DFT results

Formula	System	Method	θ_max(Cl–Mo–I) [deg]
gaseous MoCl4I⁻	triplet, anion of: tetrachloroiodomolybdenum	ωB97X-D3(BJ)	180